Computed values

β-Si3N4(0001) with 6.0 NH2 and 6.0 NH per nm², band of the symmetric N-H stretch of NH2 bonded to Si (one mode per cell) at the reacting site before the step N-H* + N-Hf(NH2)3* → (N)2Hf(NH2)2* + NH3 (earlier: HfCl4 binds at N-H and loses Cl as HCl, then NH3 replaces the grafted group's Cl with NH2, releasing HCl (three times)), 1.5 nm² cell / DFT (PBEsol) (remark: not checked against measurements; rough, from few k-points) / IIR per cell (in-plane, x + y): 62 km/mol
single interstitial Ir atom in a-Zr2Al2O7, Fermi level at mid-gap / PBEsol on r²SCAN geometries (remark: not checked against measurements; a learned potential made the glass) / thermodynamically stable charge state: 1 e
fluorinated rutile TiO2(110) (5.2 terminal F/nm², 5.2 bridging F/nm²), etch step *TiF + HCl(g) → *TiF-Cl + H (on 1 O) (HCl splitting its H-Cl bond), 1.15 nm² cell / r²SCAN+rVV10 (remark: sensitive to the slab's thickness; the surface is metastable, as it has a lower form) / zero-point energy contribution to the activation energy from the adsorbed state: -0.02 eV / ZPVE correction to the saddle-point energy relative to isolated reactants: 0.01 eV / zero-point vibrational energy correction to the adsorption energy before reaction: 0.03 eV / zero-point energy correction to the reaction energy, from separated reactants to product: 0.16 eV
Nb diffusion in the fcc Ir matrix, away from grain boundaries / DFT (PBEsol) (remark: the same calculation in r2SCAN missed its lab check) / vacancy-mediated migration barrier of substitutional Nb on Ir sites, as an Nb–vacancy pair: 2.93 eV